Simulation summary

## As₃SbSe₂Te₄ (space group R3m, rhombohedral)
r2SCAN+D3(BJ) results
volume: 27 Å³/atom

## InSrRb₂ (space group P4/mmm, tetragonal)
r2SCAN+SOC results
volume: 57 Å³/atom